DFT results

According to GGA-PBEsol, a neutral O vacancy defect (next to 2 Fe) in Ba3MgFe2O9 (P-3m1, #164) (simulation box of 30 atoms) has a theoretical energy of the lowest unoccupied state relative to the highest occupied state of 0.022 eV.

At the SCAN+rVV10 level, a neutral Au vacancy (next to 3 P) in Sr2Au2PAs (P-6m2) (24-atom cell) shows a theoretical energy of the lowest unoccupied state relative to the highest occupied state of 0.000 eV.

At the GGA-PBEsol level, a neutral Ga vacancy defect (site 1 of 3) in In4Ga3AlAs8 (Pm, #6) (simulation box of 32 atoms) shows a theoretical energy of the lowest unoccupied state relative to the highest occupied state of 0.000 eV.

According to LDA, Cu replacing Sn in SnS2 (Fd-3m, #227) (25% Cu doping) has a theoretical energy of the lowest unoccupied state relative to the highest occupied state of 0.000 eV.